C6H2F4O2 (P21/c, #14) (under biaxial strain of +3% in the (010) plane, other dimensions fixed) was studied in PET-MAD-S 1.6+D3(BJ) (machine-learned potential), where its lowest zone-centre optic mode frequency (negative when imaginary) equals 38.69 cm^-1.
Within r²SCAN, Pu4YCo3 (I4/mcm, #140) (remark: doubtful) is found to have a vt (polycrystal) of 1.142 km/s and a Debye temperature derived from elastic moduli of 138.6 K.
Within HSE, Au2AgSb (P4/mmm, #123) (remark: without LO-TO splitting) is found to have a highest-frequency Γ mode without LO–TO splitting of 126 cm^-1.
Ag4SeS (R-3m, #166) was studied in MACE-MPA-0 (machine-learned potential), where its volume equals 21 Å³/atom.
Within PET-MAD-S 1.6 (machine-learned potential), MgCu2SiSSe3 (Cm, #8) (under biaxial strain of -1.6% in the (001) plane) is found to have a volume of 21 Å³/atom.
Within LAK, SbGa4PAs4 (R3m, #160) is found to have a DOS within ~0.2 eV of EF of 0.297 states/eV per atom.
Within r²SCAN, Ni4Mn3Fe (I4/mmm, #139) (remark: doubtful: it relaxed to a cell whose proportions differ from the given one's by over 8%) is found to have a volume of 12 Å³/atom.
Hg3Zn5S5Se3 (P3m1, #156) (under biaxial strain of +1% in the (0001) plane) was studied in SOGGA, where its volume equals 23 Å³/atom.
Within r²SCAN, Zn4O3S (I-42m, #121) is found to have an effective mass of electrons of 0.18 m0.
yttrium tantalate (Cmc21, #36) (uniaxial strain ∥ [001]: -3%) was studied in PET-MAD-S 1.6+D3(BJ) (machine-learned potential), where its ΔE vs. the undeformed cell equals 7.750 meV atom⁻¹ and its σ (uniaxial, tension positive) equals -6.148 GPa.
CdZn3SSe3 (Cm) was studied in HSE, where its calculated direct gap Eg,dir equals 2.197 eV.
Within BEEF-vdW, Co3AgSn3 (Cm, #8) (remark: doubtful: it includes the strain energy of another functional's geometry) is found to have a ΔEf of 0.2 eV/atom.
Ce2HfO6 (P-3m1, #164) (uniaxial strain ∥ [0001]: -2%) was studied in r²SCAN, where its volume equals 12 Å³/atom.
Within GGA-PBEsol, Ti2FeIr2CuGa2 (P-4m2) is found to have a unit cell dimension a of 4.301 Å, a unit-cell edge length c of 5.867 Å, a crystal density of 11.31 g/cm3, a ⟨dNN⟩ of 2.592 Å, a minimum distance from Ti to its nearest neighbors of 2.582 Å and a distance from Ti to its farthest first-shell neighbor of 3.042 Å.
Within LDA, MnRuRhGe (F-43m, #216) (under biaxial strain of -3% in the (001) plane) is found to have a net magnetization of 1.0 μ_B/atom.
In4S2Se3Te (Pm, #6) (4.5 GPa) was studied in r2SCAN+D3(BJ), where its onset energy of strong light absorption (abs. coeff. 10/μm) equals 2.071 eV, its reflectance at 589 nm equals 32.00 %, its optical constant n at 589 nm equals 3.532, its imaginary refractive index (589 nm) equals 0.486, its optical constant n at 193 nm equals 1.914 and its imaginary refractive index (193 nm) equals 2.184.
In2S2Te (R3m, #160) was studied in r2SCAN+D4, where its DOS within ~0.2 eV of EF equals 0.231 states/eV per atom.
AlGaPbBr6 (R3, #146) was studied in r2SCAN+rVV10, where its calculated direct gap Eg,dir equals 3.161 eV.
Within PET-OMAD-S (machine-learned potential), IrRh6In (P4/mmm, #123) is found to have a ΔEf of -0.1 eV/atom.
In5Ga3Te4Se4 (P3m1, #156) (under biaxial strain of -1% in the (0001) plane) was studied in HSE06+D3, where its unit cell dimension a equals 4.027 Å, its unit-cell edge length c equals 34.98 Å, its crystal density equals 5.439 g/cm3, its ⟨dNN⟩ equals 2.647 Å, its minimum distance from Ga to its nearest neighbors equals 2.547 Å and its distance from Ga to its farthest first-shell neighbor equals 2.654 Å.
Within GGA-PBEsol, PdPtBi2O8 (P2/m) (+0.5% biaxial strain in the (100) plane) is found to have a volume of 13 Å³/atom.
Within HSE, Ag2UF6 (P-62m, #189) is found to have a calculated energy band gap of 3.0 eV.
Within rev-vdW-DF2, HfS2O6 (P-3m1) is found to have an onset energy of strong light absorption (abs. coeff. 10/μm) of 4.965 eV, a reflectance at 589 nm of 10.49 %, an optical constant n at 589 nm of 1.958, an imaginary refractive index (589 nm) of 0.000, an optical constant n at 193 nm of 1.904 and an imaginary refractive index (193 nm) of 1.119.
Within r2SCAN+D3(BJ), Mg2Pb3S3Se2 (Imm2, #44) (remark: doubtful: it includes the strain energy of another functional's geometry) is found to have a ΔEf of -1.0 eV/atom.